gaseous MoCp(OH)2⁺ (singlet, cation of: (cyclopentadienyl)dihydroxomolybdenum) was studied in ωB97X-D3(BJ) (remark: a ground state's spin is unsure), where its ZPVE equals 3.088 eV.
Within scalar-relativistic Hartree-Fock, a two-atom system of uncharged Zr and Re in free space (lowest electronic state found, head-on collision, by centre-of-mass energy) (remark: not checked against measurements) is found to have a distance of closest approach at 300 eV of 0.943 Å, a distance of closest approach at 1000 eV of 0.707 Å and a distance of closest approach at 3000 eV of 0.520 Å.
the reaction CH4* → CH3* + H* on Si-terminated NiSi2(111) was studied in rev-vdW-DF2 (remark: this method missed its lab check), where its activation barrier relative to the adsorbed reactant equals 1.62 eV and its transition-state energy relative to the gas-phase reactant equals 1.50 eV.
Within rev-vdW-DF2, isolated Au adatom on an unsupported hBN monolayer (remark: such values missed their lab check) is found to have a transition level ε(0/+) measured from the VBM of -0.29 eV, a position of the +1/0 defect transition level relative to E_vac of -6.26 eV, an acceptor ionization energy (−/0) of 2.50 eV and a position of the 0/-1 defect transition level relative to E_vac of -3.47 eV.
An O atom (bonded to 3 In and 1 Ga; 3.97 Å from the defect) at an O vacancy (charge +2; the missing O was bonded to 2 In and 1 Zn; nearest metals Zn at 2.1 Å, In at 2.2 Å, In at 2.3 Å, In at 3.3 Å and Zn at 3.5 Å) in amorphous In-Ga-Zn oxide (In:Ga:Zn = 2:1:3) was studied in r²SCAN (remark: such values missed their lab check; a learned potential made the glass), where its nuclear quadrupole coupling constant C_Q of ¹⁷O equals 2.69 MHz and its electric-field-gradient (EFG) asymmetry η equals 0.50.
Within r²SCAN+rVV10, the reaction [C2F3O2]* + Ru(EtCp)2 → EtCp* + [C2F3O2]Ru(EtCp) (Ru(EtCp)2 = bis(ethylcyclopentadienyl)ruthenium) at a full inhibitor layer of CF3COOH (bound by CF3COOH + OH* → C2O2F3* + H2O; 3.4 per nm²) on a-SiO2 with a surface OH coverage of 4.1 per nm² (1.45 nm² cell) (remark: not checked against measurements; crowded by its periodic images; from a constrained structure, not a true saddle; one patch of a glass that a learned potential made; the slab has a lower form) is found to have a transition-state energy relative to the adsorbed state of 3.28 eV.
Within ωB97M-V//ωB97X-D3(BJ), the gas-phase dissociation C6F12O⁻ → CF3CF2C(O)C(CF3)2⁻ + F (parent molecule: perfluoro(2-methyl-3-pentanone)) (remark: not checked against measurements) is found to have a dissociation energy D_0 of 1.93 eV.
Within LAK with a full core hole on r²SCAN geometries, an O atom (neighbours Ga at 1.85 Å (which has 4 O), Ga at 1.95 Å (5 O), Ga at 2.14 Å (6 O), In at 2.17 Å (6 O)) in glassy InGaZnO4 (defect-free, quenched sample 5, 1 eV broadening, energy scale calibrated to ZnO's measured peak) (remark: not checked against measurements; a learned potential made the glass) is found to have a maximum cross-section σ_max of the 1st of 3 O K-edge absorption peaks of 1.17 Mb, an oxygen K-edge photoabsorption cross section at peak 2 of 3 of 0.98 Mb and an absolute height of the 3rd of 3 oxygen K-edge absorption peaks of 0.72 Mb.
Within r²SCAN+rVV10, pseudomorphic Mo on Rh(110) is found to have a biaxial misfit strain relative to fcc (110) at equal atomic volume (tensile positive) of -4.3 %.
An iridium interstitial defect in β-silicon nitride (net spin 1 μB at charge -2 and 0 μB at charge -3, in a metastable form at charge -2) was studied in r²SCAN (remark: one charge is never the lowest (negative U); this method missed its lab check), where its transition level ε(3−/2−) measured from the VBM equals 3.20 eV and its transition level ε(3−/2−) measured down from the CBM equals 1.79 eV.
SiH2F(a) → SiH2(a) + F(a) on Ti5Si3(0001)-Si/Ti was studied in rev-vdW-DF2 (remark: this method missed its lab check; the program warned about an electronic state; the barrier may be too low, as DFT didn't follow the whole path), where its activation barrier relative to the adsorbed reactant equals 0.42 eV.
Within HSE06, a pair made of substitutional indium and substitutional gold in silicon (Si) (net spin 1 μB at charge +1 and 2 μB at charge 0) (remark: the spin is unsure; such barriers missed their lab check, and real ones can be far lower) is found to have a nonradiative hole capture barrier in the Marcus approximation, charge state 0 before capture of 0.06 eV.
Sb cluster with 2 atoms on a free-standing MoS2 single layer containing V_S at one in 16 top S sites (lowest form found, unreacted with the surface) was studied in HSE06+D3(BJ)//r²SCAN+rVV10 (remark: the same calculation in r2SCAN+rVV10 missed its lab check), where its Eb = (E_slab + n E_atom − E_cluster/slab)/n equals 2.92 eV.
Within scalar-relativistic PBE0, a two-atom system of uncharged As and Sb in free space (lowest electronic state found, head-on collision, by centre-of-mass energy) (remark: not checked against measurements) is found to have a distance of closest approach at 1000 eV of 0.660 Å and a distance of closest approach at 3000 eV of 0.4681 Å.
Within PBE0-D3(BJ)//ωB97X-D3(BJ), the gas-phase dissociative ionization e⁻ + Hf(OiPr)3 → Hf(OiPr)2⁺ + OiPr + 2 e⁻ (remark: not checked against measurements) is found to have a thermochemical onset at 0 K of 10.71 eV.
the gas-phase reaction MoOCl4 + SiF(OH)(OSiH3)2 → Mo(OSiF(OSiH3)2)(OH)Cl4 (second reactant: a molecular model of a silanol beside a fluoride; surface modeled: silica) was studied in ωB97X-D3(BJ), where its Hirshfeld atomic charge on molybdenum in reactant 1 equals 0.82 e, its d(H–O) of the reacting bond in the second reactant equals 0.96 Å and its H–O Mayer bond order in the second reactant (reacting bond) equals 0.93.
The reaction Si-C + HF → Si-F + H-C of one molecule with one Si-C bond in hydrogenated amorphous SiCN with 21 atomic percent hydrogen (simulated as Si46N32C26H28) (mean over 3 typical bonds) was studied in PBE0-D3(BJ) on r²SCAN+rVV10 geometries (remark: the same calculation in r2SCAN+rVV10 missed its lab check on reaction energies; the glass is a bond-switching model; this glass's gap and easiest reactions may be those of defects; many such bonds gave no path), where its energy of reaction from the separated gas molecule and glass, negative when energetically favored equals 0.16 eV.
gaseous Rh(OH)3⁺ (doublet, cation of: trihydroxorhodium) was studied in ωB97X-D3(BJ), where its ZPVE equals 1.168 eV, its lowest vibrational frequency in the harmonic approximation equals 199 1/cm and its highest harmonic vibrational frequency equals 3722 1/cm.
a single Sn_Si defect 2.5 Å beneath the Si-terminated t-MoSi2(112) surface was studied in rev-vdW-DF2 (remark: this method missed its lab check on pure metals), where its substitution energy E_sub (Sn from solid α-Sn, Si to solid Si) equals 2.11 eV and its segregation energy E_seg with respect to the same type of site at a depth of 4.4 Å (negative if this site is favoured) equals 0.32 eV.
monoclinic (P21/c) Hf0.5Zr0.5O2 with Ga on 3.12% of the cation sites and F on 1.56% of the anion sites (stress-free, one quasi-random Zr16Hf15GaO63F cell) was studied in HSE06 on r²SCAN+rVV10 geometries (remark: not checked against measurements), where its highest occupied level relative to that of the polar Pca2_1 phase, aligned at the anions equals 0.05 eV and its conduction band edge relative to that of the polar Pca21 phase, with levels aligned at the anions equals -0.28 eV.
Within HISS, self-trapped holes (a peroxide at charge +2) in amorphous Ga2O3 (on atoms within a few Å of an O site at the top of the valence band, originally bonded to Ga at 1.84 Å, Ga at 1.92 Å, Ga at 2.11 Å) (remark: a learned potential made the glass; not checked against measurements, and a related check on crystals missed; a single hole may be bound too weakly; one site in one model; a lower form of another sort isn't counted) is found to have a correlation energy U of -1.13 eV.
Within transition-state theory on r²SCAN+rVV10 (no better than guessing on published processes), the initial uptake of bis(cyclopentadienyl)dimethylhafnium after the inhibitor trimethoxy(propyl)silane (100 Pa; a full layer wherever it stays) on bare Cu(111) versus amorphous HfO2 with 6.7 OH per nm² (precursor at 10 Pa) (remark: this method missed its lab check on sticking probabilities; first steps on ideal surfaces, not a film's selectivity; one patch of a glass that a learned potential made; the limits are for a further step that takes 1 s or no time; this approach missed its lab check on selectivity) is found to have a log10 uptake-rate ratio, Cu(111) over HfO2, at 150 °C (lower bound) of 35.7 and an orders of magnitude by which uptake on Cu(111) is faster than on HfO2 at 150 °C, upper limit of 40.4.
Within TASK on r²SCAN geometries, SiGe (F-43m) at 6.25% Al occupancy of the Si site (1.5×10²¹ Al atoms per cm³) (ordered alloy, periodic array of neutral dopants, at the undoped r2SCAN lattice, no spin-orbit coupling) (remark: not checked against measurements) is found to have an rms hole–impurity matrix element times supercell volume at momentum transfer 0.80 Å⁻¹, 0.36 eV from the band edge of 90 eV Å³.
Within LAK on r²SCAN geometries, an O atom (bonded to 3 Ga at 1.88 to 1.92 Å) in amorphous gallium zinc oxide with an atomic Ga:Zn ratio of 5:1 (defect-free, quenched sample 1) (remark: such values missed their lab check; a learned potential made the glass) is found to have a nuclear quadrupole coupling constant C_Q of ¹⁷O of 5.26 MHz.
the aqueous conversion of [Fe(C6H5O7)(H2O)3]⁻ (octahedral, quintet, ligand bound by 1 alcohol OH and 2 carboxyl O, protonated at coordinated alcohol O) to [Fe(C6H5O7)(H2O)2]⁻ (trigonal bipyramidal, quintet, ligand bound by 1 alcohol OH and 2 carboxyl O, protonated at coordinated alcohol O) (balanced by liquid water; ligand, in any protonation state: citrate) was studied in PBE0-D3(BJ)/SMD//B3LYP-D4 with no outer waters (remark: not checked against measurements), where its standard Gibbs energy change (ΔG°, 25 °C) equals 10.4 kJ/mol.
Within HSE06 on r²SCAN geometries, an O atom (bonded to 1 In, 1 Ga and 1 Zn; to 1 In, 1 Ga and 2 Zn without the defect; 2.87 Å from the defect) at an O vacancy holding two H (charge +2; as one H on metal and a hydroxyl; the missing O was bonded to 1 In and 3 Zn; nearest metals Zn at 1.9 Å, Zn at 2.0 Å, Zn at 2.4 Å, In at 2.6 Å and Ga at 3.1 Å) in amorphous In-Ga-Zn oxide (In:Ga:Zn = 1:1:4) (remark: such values missed their lab check; a learned potential made the glass) is found to have a nuclear quadrupole coupling constant C_Q of ¹⁷O of 4.49 MHz.
An O atom (bonded to 1 In, 1 Ga and 2 Zn; 3.32 Å from the defect) at an O vacancy (charge +2; the missing O was bonded to 1 In, 1 Ga and 1 Zn; nearest metals In at 2.4 Å, Zn at 2.4 Å, Ga at 3.2 Å, Ga at 3.3 Å and In at 3.4 Å) in amorphous 1:3:2 indium-gallium-zinc oxide was studied in LAK on r²SCAN geometries (remark: such values missed their lab check; a learned potential made the glass; includes a lasting rearrangement of the glass), where its nuclear quadrupole coupling constant C_Q of ¹⁷O equals -2.27 MHz.
An O atom (bonded to C, and to 2 Mo of the surface) of intact adsorbed HCOOH on Mo(110)-(2×1) with 0.5 ML of O in threefold hollow sites (coverage 0.89 per nm²) was studied in PBEsol ΔSCF on r²SCAN+rVV10 geometries (remark: at best metastable, as a reacted form is lower), where its EB(O 1s) (EF = 0, calibrated to one experimental line) equals 532.93 eV.
a two-atom system of uncharged Na and Pb in free space (lowest electronic state found) was studied in scalar-relativistic r²SCAN, where its HOMO energy at 1.2 Å equals -4.16 eV, its HOMO energy at 1.3 Å equals -4.08 eV, its HOMO energy at 1.4 Å equals -4.03 eV, its HOMO energy at 1.5 Å equals -4.01 eV, its HOMO energy at 1.6 Å equals -4.00 eV and its HOMO energy at 1.8 Å equals -4.04 eV.
Within rev-vdW-DF2, C6H6 on Ru(10-15) (1.69 nm² cell) is found to have a WF at 2.4 per nm² of 3.66 eV and a mean Bader partial charge summed over each adsorbate, at 2.4 adsorbates per square nanometer of -0.48 e.
Within r²SCAN on r²SCAN+rVV10 geometries, a slab model of the monoclinic HfO2 (100) surface (P21/c, free-standing, 12 cation layers) (bare) (remark: not checked against measurements) is found to have a surface energy (mean of both faces) of 1.96 J/m^2, an energy above the bulk monoclinic (P21/c) polymorph of 277.8 meV per cation and an unsigned vacuum potential jump ΔV_vac between opposite faces of 0.00 eV.
N-doped m-HfO2 (P21/c), 9.38% of anion sites substituted, with 4.69% compensating O vacancies (stress-free, Hf32O55N6 cell) was studied in PBEsol, where its tr(ε^S)/3 (static, relative) equals 19.2, its lowest principal static dielectric constant at constant strain equals 17.0, its intermediate principal value of the clamped static dielectric tensor equals 19.8 and its largest principal static εr at constant strain equals 20.7.